Computed values

Compound	System	Method	Remark	Result
GaN in the flat-layer P6_3/mmc-type hexagonal structure (planarity imposed), 25% of cation sites occupied by In	relaxed lattice parameters and positions (zero stress), one Ga$_{36}$In$_{12}$N$_{48}$ SQS, no configurational averaging	r2SCAN	the same calculation in HSE06 missed its lab check	calculated VBM–CBM gap (counting any defect levels) 1.3 eV
polar orthorhombic (Pca21) Hf0.5Zr0.5O2 with Lu on 6.25% of the cation sites and compensating vacancies on 1.56% of the O sites	stress-free, one quasi-random Hf15Zr15Lu2O63 cell, uniform polarization reversal with the polar and spacer layers swapping roles	HSE06 on r²SCAN+rVV10 geometries	-	calculated VBM–CBM gap (at the transition state) 5.3 eV
polar orthorhombic HfO$_2$ (space group 29) with cation-site Al at 6.25% and compensating O vacancies on 1.56% of the O sublattice	(001)-oriented film at +2% epitaxial strain, biaxial, one Hf$_{30}$Al$_2$O$_{63}$ special quasirandom structure, uniform switching through the t-phase	HSE06 on r²SCAN+rVV10 geometries	the tetragonal structure is no minimum here, so the path may pass by others	calculated VBM–CBM gap (at the transition state) 5.2 eV
a stack of WSe2, MoSe2 and WSe2 (bottom to top) in AbA CaC AcA stacking	sites lettered from the bottom, anions in capitals, strained to a common lattice	optB86b-vdW	not checked against measurements	calculated VBM–CBM gap 1.1 eV
antipolar orthorhombic (Pbca) ZrO2 with Si on 6.25% of the cation sites	clamped to the polar phase's (111) plane at +1% biaxial strain, in its own lowest orientation, one quasi-random Zr30Si2O64 cell	r2SCAN	not checked against measurements	calculated VBM–CBM gap (counting any defect levels) 4.0 eV
Y,Nb-codoped polar orthorhombic ZrO$_2$ (Pca2₁) with 3.12% Y and 3.12% Nb on the cation sites	relaxed lattice parameters and positions (zero stress), one Zr$_{30}$YNbO$_{64}$ SQS, no configurational averaging	HSE06	not checked against measurements	calculated VBM–CBM gap (counting any defect levels) 4.8 eV
P21/c Hf$_{0.5}$Zr$_{0.5}$O$_2$ with 6.25% of the cations replaced by Y, charge-balanced by O vacancies at 1.56% site concentration	lattice-matched to the polar phase's (001) plane under +2% biaxial strain, own minimum-energy orientation, cation disorder from a single Hf$_{15}$Zr$_{15}$Y$_2$O$_{63}$ SQS	HSE06 on r²SCAN+rVV10 geometries	not checked against measurements	calculated VBM–CBM gap (counting any defect levels) 5.2 eV
vacancy-compensated Hf-doped Al$_{0.75}$Sc$_{0.25}$N in the layered hexagonal phase, kept flat, with 6.25% Hf and 2.08% vacancies per cation site	relaxed lattice parameters and positions (zero stress), one Al$_{32}$Sc$_{12}$Hf$_3$N$_{48}$ SQS, no configurational averaging	LDA	the same calculation in HSE06 missed its lab check	calculated VBM–CBM gap (counting any defect levels) 1.6 eV
monoclinic P21/c polymorph of ZrO$_2$ doped with yttrium (6.25% of metal sites, each cation plane normal to the polar phase's b axis filled before the adjacent one is started) and compensated by oxygen vacancies (1.56% of oxygen sites)	supercell of Zr$_{30}$Y$_2$O$_{63}$, σ$_{ij}$ = 0 for all components	r2SCAN	not checked against measurements	calculated VBM–CBM gap (counting any defect levels) 4.0 eV
non-polar orthorhombic (Pbcn) HfO2 with In on 3.12% of the cation sites and Nb on 3.12% of the cation sites	stress-free, one quasi-random Hf30InNbO64 cell	HSE06 on r²SCAN+rVV10 geometries	not checked against measurements	calculated VBM–CBM gap (counting any defect levels) 5.2 eV
monoclinic (P21/c) ZrO2 with Nb on 12.5% of the cation sites and compensating vacancies on 3.12% of the cation sites	stress-free, one quasi-random Zr27Nb4O64 cell	LDA	not checked against measurements	calculated VBM–CBM gap (counting any defect levels) 3.1 eV
tetragonal (P42/nmc) Hf0.5Zr0.5O2 with Ge on 3.12% of the cation sites and uncompensated vacancies on 1.56% of the O sites	stress-free, one quasi-random Zr16Hf15GeO63 cell	r2SCAN	not checked against measurements; the tetragonal cell is distorted, and is tetragonal only on average	calculated VBM–CBM gap (counting any defect levels) 3.2 eV